Zn4Te3S (Cm) / PBEsol / V/N: 26 Å^3/atom